Formula, Case, Theory, Remark, C_Q (e²qQ/h) of ²H [MHz], Quadrupolar asymmetry parameter ηQ
amorphous InGaZnO4 of low density (5.53 g/cm³), "H atom (of a hydroxyl; nearest O at 0.990 and 1.65 Å; its O has In at 2.10 Å (which has 5 O), In at 2.10 Å (6 O)) at interstitial H (charge +1; as a hydroxyl; nearest metals Ga at 2.5 Å, In at 2.7 Å, In at 2.7 Å, In at 2.8 Å and Zn at 3.1 Å)", LAK on r²SCAN geometries, "such values missed their lab check, which had only other elements; a learned potential made the glass", 0.210, 0.04